DFT results

1. tetragonal LaTeSe2O (P4/nmm, #129): r2SCAN meta-GGA enthalpy of formation -1.7 eV atom⁻¹